Within HSE06, LiAlW2N4 (Pnnm) is found to have a calculated min. direct gap of 2.34 eV and a calculated fundamental gap including spin–orbit effects of 1.29 eV. intermetallic Sc$_{2}$ReCu (Fm$\bar{3}$m) was studied in r2SCAN, where its total magnetic moment per atom equals 0.00 Bohr magnetons per atom. In the lab, V2O5 (Pmmn) shows a bulk modulus of 50 GPa. Within r2SCAN+U, alpha-V$_{2}$O$_{5}$ is found to have a bulk modulus B$_{0}$ of 64 GPa. CaZn2Ga2Ge2 (P-3m1) was studied in PBEsol, where its calculated E$_{gap}$ equals 0.00 eV.